First-principles data

| Crystal | Symmetry | Case | Method | Remark | Result |
|---|---|---|---|---|---|
| Al2CdO4 | Imma | +3% isotropic strain within the (001) plane | r2SCAN+SOC | - | hole mass (harmonic mean over directions) 1.100 m_e; energy relative to the unstrained cell 15.06 meV/atom; mean in-plane stress, positive in tension 7.244 GPa |
| Sr3Ca3HfO8 | C2/m | +1% uniaxial strain along [001] | GGA-PBEsol | doubtful | hole mass (harmonic mean over directions) 1.144 m_e |
| AlIn5As2P4 | P1 | +0.5% isotropic strain within the (010) plane | GGA-PBEsol | - | hole mass (harmonic mean over directions) 0.143 m_e; energy relative to the unstrained cell 0.320 meV/atom; mean in-plane stress, positive in tension 0.541 GPa |
| SrBaP2F10 | Imm2 | - | r²SCAN | - | hole mass (harmonic mean over directions) 1.391 m_e |